Calculated properties

DFT (PBE) run on tetragonal HfNiPb5 (space group No. 123) finished: enthalpy of formation = 0.23 eV atom⁻¹
DFT (r2SCAN) run on rhombohedral BInP2 (space group No. 160) finished: calculated energy gap = 0.24 eV